Calculated properties

beta-strontium cyanamide by r²SCAN+rVV10 → enthalpy of formation -1.01 eV atom⁻¹ [experiment: SrCN2 (phase not stated): formation enthalpy = -72.5 kcal/mol (298 K)]
trigonal Ni<sub>14</sub>Zr<sub>7</sub>Y<sub>14</sub>KSi<sub>14</sub>Cl<sub>14</sub> (P-3) by r²SCAN+rVV10 → enthalpy of formation -1.42 eV atom⁻¹
Bi2MoO5Cl2 (P2/c) by r²SCAN+rVV10 → enthalpy of formation -1.68 eV atom⁻¹
trigonal Hf<sub>20</sub>C<sub>16</sub>Sb<sub>8</sub>I (P-3m1) by r²SCAN+rVV10 → enthalpy of formation -0.91 eV atom⁻¹
monoclinic Be<sub>2</sub>ZnCdTe<sub>4</sub> (P2<sub>1</sub>) by r²SCAN+rVV10 → enthalpy of formation -0.47 eV atom⁻¹
tetragonal Ni<sub>2</sub>KSi<sub>2</sub>F (I4/mmm) by DFT-r2SCAN → enthalpy of formation -0.81 eV atom⁻¹
monoclinic chromium(III) tetraphosphate (Cr<sub>2</sub>P<sub>4</sub>O<sub>13</sub>) (P2<sub>1</sub>/c) by r²SCAN+U → enthalpy of formation -2.44 eV atom⁻¹
trigonal YIn<sub>2</sub>B<sub>3</sub>O<sub>9</sub> (P-3c1) by DFT-r2SCAN → enthalpy of formation -2.64 eV atom⁻¹
rhombohedral Ga<sub>2</sub>TaTi<sub>2</sub>C<sub>2</sub> (R-3m) by DFT-r2SCAN → enthalpy of formation -0.68 eV atom⁻¹
triclinic Al<sub>3</sub>O<sub>5</sub>H (P-1) by DFT-r2SCAN → enthalpy of formation -2.92 eV atom⁻¹
chalcopyrite copper aluminum sulfide by r²SCANh → enthalpy of formation -1.02 eV atom⁻¹
trigonal Be<sub>2</sub>CaP<sub>2</sub> (P-3m1) by r²SCAN+rVV10 → enthalpy of formation -0.87 eV atom⁻¹